a-InGaZnO4 at a low density of 5.53 g/cm³, Zn atom (bonded to 4 O; 2.53 Å from the defect) at interstitial H (charge -1; as a hydroxyl; nearest metals Ga at 2.4 Å, Ga at 2.5 Å, Zn at 2.5 Å, Zn at 2.7 Å and In at 2.9 Å) by HSE06 on r2SCAN geometries (remark: such values missed their lab check; a learned potential made the glass; metals trap two of the electrons, and in HSE06 such forms are almost never as stable as charge +1; includes a lasting rearrangement of the glass) → C_Q (e²qQ/h) of ⁶⁷Zn 17.7 MHz